Calculated properties

formula; space group; functional; result
Sc2AsS; R-3m, #166; r2SCAN; "mean Bader basin volume (Sc) 10.9 Å³; mean Bader basin volume (As) 28.8 Å³; mean Bader basin volume (S) 25.9 Å³"
Y3Fe2Al3O12 garnet; -; r2SCAN+U; "mean Bader basin volume (Y) 11.9 Å³; mean Bader basin volume (Fe) 7.5 Å³; mean Bader basin volume (Al) 3.6 Å³; mean Bader basin volume (O) 13.8 Å³"